Simulation summary

- Pb$_{4}$Te$_{2}$SeS (Cm): GGA-PBEsol (remark: doubtful) density of states within about 0.2 eV of the Fermi level 0.116 states/eV per atom
- molybdenum disulphide, sheet, +1.5% uniaxial strain along a shortest lattice vector: GGA-PBEsol lowest optical phonon at the zone centre (negative if imaginary) 283.5 cm⁻¹
- Ba2TiSnO6 (P4/mmm): rVV10 calculated band gap 1.7 eV
- Cd$_{4}$Zn$_{3}$SeTe$_{6}$ (Cm): PET-MAD-S 1.6 (machine-learned potential) bulk modulus 42 GPa